At the rev-vdW-DF2 level, the reaction Ir(cod)(Cp)* + O* → Ir(cyclo[CCHCHCHCH])(cod)* + OH* on Ir(111) precovered with 7.4 O per nm² (1.61 nm² cell, cod: 1,5-cyclooctadiene) (remark: a lower path, on which other bonds change too, may exist) shows a stretched C-H bond length in the TS geometry (bond breaking) of 1.34 angstrom, a forming H-O bond distance at the TS of 1.44 angstrom, an absolute value of the transition-state imaginary frequency, frozen slab of 929 cm^-1, a transition-state net Bader charge of the adsorbate of -0.18 e and a ZPVE correction to the forward barrier height of -0.13 eV.
At the RPBE on rescaled rev-vdW-DF2 geometries level, substitutional Pd at the Nb site 3.3 Å below the Si-terminated NbSi2(10-12) surface (remark: the same calculation in rev-vdW-DF2 missed its lab check on pure metals) shows a Pd_Nb defect formation energy with chemical potentials from solid Pd and solid Nb of 1.35 eV and an impurity segregation energy, E(this site) − E(same site type 4.1 Å deep) of -0.37 eV.
At the HSE06 level, a pair made of C on the N site and C on the N site (CN–CN) in c-BN (charge +1, spin 1/2, about C2v symmetry, nucleus: B with 2 N at 1.51 Å and 2 C at 1.59 Å, 1.59 Å from the atom with the most spin) (remark: in a test radical the isotropic part was over 25% off the all-electron value) shows a smallest-magnitude ¹¹B A-tensor principal component of -3.66 MHz, an intermediate-magnitude principal value of the ¹¹B hyperfine tensor of -7.80 MHz, a ¹¹B hyperfine tensor eigenvalue of largest magnitude of -12.0 MHz and a core-polarization contribution to the ¹¹B isotropic hyperfine coupling constant of 3.58 MHz.
At the binary-encounter-Bethe (BEB) theory on G0W0 levels//ωB97X-D3(BJ) level, gaseous GaO2 (name: gallium dioxide) (remark: not checked against measurements) shows an electron energy at the ionization cross section maximum of 94 eV.
According to HISS, near-interface H interstitial in SiO2/Ge(001) (5.6 Å into the amorphous SiO2 from interface 2, bonded to 1 O at charge +1, bonded to 1 Si at charge -1, Fermi level at the VBM of Ge, against H2 molecules) (remark: one site in one model; not checked against measurements) has an E_form(q = 0) of 2.49 eV and an E_form(q = -1) of 2.78 eV.
According to HISS, a pair made of an In substitutional and an Al substitutional (InGe–AlGe) in diamond-cubic Ge (spin magnetic moments of 1 and 0 μB in charge states -1 and -2, respectively) (remark: the pair isn't bound at some charges; this method missed its lab check) has a (−/2−) CTL above the VBM of 0.60 eV and a (−/2−) CTL below the CBM of 0.47 eV.
According to PBEsol ΔSCF on r2SCAN geometries, N on the Se site (NSe) in zinc blende ZnSe (charge -1, atom: Zn with 1 N at 1.96 Å and 3 Se at 2.55 Å, 2.0 Å from the defect) (remark: such values missed their lab check, which had only other elements) has a Zn 2p BE shift vs. pristine crystal of -0.64 eV.
According to LAK on r2SCAN geometries, an H atom (neighbours Ga at 1.66 Å (which has 4 O), Ga at 2.07 Å (5 O); nearest O at 2.46 and 2.68 Å) at an O vacancy holding two H (charge 0; as two H on metals; the missing O was bonded to 3 Ga; nearest metals Ga at 2.0 Å, Ga at 2.1 Å, Ga at 2.5 Å, Ga at 3.4 Å and In at 3.5 Å) in amorphous In-Ga oxide (In:Ga = 1:5) (remark: such values missed their lab check, which had only other elements; a learned potential made the glass) has a ²H quadrupole coupling C_Q (eQV_zz/h) of 0.051 MHz and an asymmetry parameter η of the electric field gradient tensor of 0.47.
According to rev-vdW-DF2 on r2SCAN+rVV10 geometries, single Pb atom on free-standing ML 1H-MoS2 with a pair of nearest-neighbour vacant S columns (remark: not checked against measurements) has a ΔE‡ for passage through the sheet, relative to the landing site of 3.48 eV.
At the r2SCAN level, the titanium oxide TiO2 (space group I4_1/amd, No. 141) (anatase structure, uniaxial tension along [100], all other stress components relaxed) (remark: past the first instability in r2SCAN) shows a smallest Christoffel matrix eigenvalue ρv² over all directions at 5% tensile strain of 30.9 GPa, a smallest Christoffel matrix eigenvalue ρv² over all directions at 10% tensile strain of 16.2 GPa and a smallest Christoffel matrix eigenvalue ρv² over all directions at 17.5% tensile strain of -59.8 GPa.
At the DD-r2SCAN level, a pair made of an interstitial H atom and Ga on the Al site (H(i)–Ga(Al)) in corundum (Al2O3) (total spin moment of 0 μB in the +1 charge state and 1 μB in the 0 charge state, with a metastable structure in the 0 charge state) (remark: one charge is never the lowest (negative U)) shows a ΔQ (+1/0) of 2.52 amu^½ Å and a largest single-atom relaxation between charge states +1 and 0 of 0.50 angstrom.
According to LAK on r2SCAN geometries, a Zn atom (bonded to 3 O at 1.85 to 1.96 Å) in amorphous multicomponent oxide with In, Ga and Zn cations in a mole ratio of 2:3:1 (quenched sample no. 3, free of defects) (remark: such values missed their lab check; a learned potential made the glass) has an electric quadrupole interaction constant C_Q(⁶⁷Zn) of 48.9 MHz.